Calculated properties

ordered In₀.₅Al₀.₅N (space group No. 156), neutral V_N (next to 3 Al and 1 In), 36-atom supercell by GGA-PBEsol → theoretical largest gap near EF 1.456 eV, theoretical energy gap between occupied and unoccupied states 0.000 eV; vs experiment: In0.5Al0.5N (alloy, wurtzite, P63mc): optical gap = 2.56 eV (film, sputtered on sapphire, degenerate n-type 10^20-10^21 cm-3, Burstein-Moss shifted)